WC gives BaTiAs$_{2}$O$_{8}$ in P-3, trigonal a computed bandgap energy of 2.9 eV.